## MgCdZn8O10 in Cmmm
PET-OMAD-S (machine-learned potential) results
energy of mixing from MgZn4O5 and CdZn4O5 in the I4/mmm structure: 8.926 meV/atom